Simulation summary

Crystal  Space group  Theory  Remark  Energy of formation [eV/atom]
Sn5Se7  C2/m  LAK  doubtful: it includes the strain energy of another functional's geometry  -0.3
In5CP4  I4/m  vdW-DF-cx  doubtful: it includes the strain energy of another functional's geometry  0.3
Co₂PtNiCu₄  P3m1  MACE-MPA-0 (machine-learned potential)  -  0.1
Zr₅Se₃S  Cm  r2SCAN  -  -1.3